Calculated properties

According to r2SCAN with HSE06 band edges, H on P's site in zinc-blende BP in F-43m (in the growth that favours it most, with chemical potentials relative to the elements of -0.71 eV for H and -0.7 eV for P) (remark: not checked against measurements) has a formation energy with Fermi level at valence band top (charge +2) of 4.16 eV, a formation energy with Fermi level at valence band top (charge +1) of 4.18 eV, a formation energy with Fermi level at valence band top (charge 0) of 4.88 eV, a formation energy with Fermi level at valence band top (charge -1) of 6.29 eV and a formation energy with Fermi level in mid gap of 4.88 eV. According to r2SCAN with HSE06 band edges, Zn on the Hf site (Zn_Hf) in ZrHfO4 in P2_1 (an ordered alloy, in the growth that favours it most, with chemical potentials relative to the elements of -2.18 eV for Zn and -9.21 eV for Hf) (remark: not checked against measurements) has a formation energy with Fermi level at valence band top (charge 0) of 3.43 eV, a formation energy with Fermi level at valence band top (charge -2) of 5.94 eV and a formation energy with Fermi level in mid gap of 0.23 eV. According to r2SCAN with HSE06 band edges, As on the S site (As_S) in zincblende CdS in F-43m (in the growth that favours it most, with chemical potentials relative to the elements of -0.1 eV for As and -1.38 eV for S) (remark: the defect may not keep this charge in a larger cell; an unsure finite-size correction; not checked against measurements) has a formation energy with Fermi level at valence band top (charge +4) of 0.40 eV. At the r2SCAN+rVV10 with HSE06 band edges level, a Si interstitial (Si_i) in 2H-MoTe2 in P6_3/mmc (in the growth that favours it most, with chemical potentials relative to the elements of -0.29 eV for Si) (remark: a lower state may be missing; not converged with the cell's size; the defect may not keep this charge in a larger cell; not checked against measurements) shows a formation energy with Fermi level at valence band top (charge +2) of 1.39 eV.